Compound	Symmetry	System	Theory	Result
Ni3Ag3Sn2	Pm	-	PET-OMat-S (machine-learned potential)	shear modulus (VRH average) 21.91 GPa; Hill-averaged Young's modulus 61.33 GPa; Hill-averaged Poisson ratio 0.399; longitudinal sound velocity vl (polycrystalline) 3.707 km s⁻¹; transverse sound velocity vt of the polycrystalline aggregate 1.518 km s⁻¹; elastic Debye temperature θD 202.7 K
TiVO4 (titanium vanadium oxide)	Cmmm	+0.5% strain applied along the [001] axis	PBEsol	maximum distance from V to its first-shell neighbors 1.932 Å; mean ε_trans -0.160 %